| crystal | symmetry | case | lab value | method | result |
|---|---|---|---|---|---|
| NiCO3 | R-3c | temperature: 300 | - | Boltzmann equation in the hybrid HSE06 | average phonon broadening relative to mode frequency at 300 K from the BTE with the HSE06 hybrid functional 1.00 %; κC/(κP + κC) at 300 K (phonon BTE, HSE06) 2.10 % |
| Al2PbO4 | Ama2, orthorhombic | temperature: 300 | - | HSE | maximum directional lattice thermal conductivity κ_lat at T = 300 K (BTE with HSE06 force constants) 2.78 W/(m K); directionally averaged lattice thermal conductivity κL of the isotopically pure crystal at 300 K from the HSE06 phonon BTE 2.25 W/(m K); proportion of heat-carrying phonon scattering due to 4-phonon interactions at 300 K (Peierls-Boltzmann equation, HSE06 hybrid functional) 20.7 %; thermal-conductivity-weighted median phonon mean free path at 300 K from HSE06 BTE calculations 2.5 nm; lattice thermal conductivity κa at 300 K (Boltzmann transport, HSE06 hybrid functional) 2.07 W/(m K); b-axis lattice thermal conductivity at 300 K (HSE06, phonon BTE) 2.78 W/(m K) |
| rocksalt-derived NbMg2N3 | C2/m, monoclinic | - | - | a calculation of effective masses (r²SCAN on HSE06's structure, without spin-orbit coupling) | magnitude of the exchange splitting of the conduction band edge 0.00 eV; energy of the next band above the CBM at the same k-point, relative to the CBM 1.21 eV; closest approach in energy of the top valence band to the next lower band around the VBM 0.00 eV; hole effective mass in the lightest direction 0.58 m₀; largest principal effective mass of holes 2.05 m₀; magnitude of the exchange splitting of the valence band edge 0.00 eV |
| TiSi | Fm-3m | - | TiSi (orthorhombic, Pnma): density = 4.24 g/cm³ | r²SCAN | mass per unit volume 3.83 g/cm^3; energy relative to competing phases 340 meV atom⁻¹; cohesive energy 5.13 eV/atom; N(EF) 0.21 per eV per atom |
| Sr3As4 | Fdd2, orthorhombic | start: r²SCAN | - | G0W0@r²SCAN | min. Eg^dir (G0W0, r2SCAN start) 1.66 eV; difference between the direct and fundamental band gaps (G0W0 from r2SCAN) 0.26 eV |
| Ca2Pd2Cu | Immm | - | - | r²SCAN, from the optical spectrum | free-carrier plasma energy 4.74 eV |
| Al6Sr4O13 | I-43m, cubic | - | - | r²SCAN+rVV10 | average volume per atom 16.1 Å^3/atom |
| ThSiTe | I4/mmm | (001) surface | - | r²SCAN | workfunction 5.07 eV |
| PbNaF3 | Pna2_1, orthorhombic | - | - | r²SCAN | ΔHf -2.70 eV/atom |
| NaTaN2 | R-3m | - | - | r²SCAN | bulk modulus B 148 GPa |
| ZnCu2SiTeSe3 | Cm, monoclinic | - | - | HSE | magnetic moment per atom 0.00 μB per atom |
| Pt | - | - | - | r²SCAN | electron-phonon-coupling-weighted log-average phonon energy 9.6 meV; London magnetic penetration depth of the defect-free crystal from r2SCAN 28 nm; ξ0 (clean limit, r2SCAN) 240 nm; superconducting gap variation over the Fermi surface (r2SCAN) 66 %; twice the first moment of the Eliashberg function α²F(ω) in r2SCAN 82 meV² |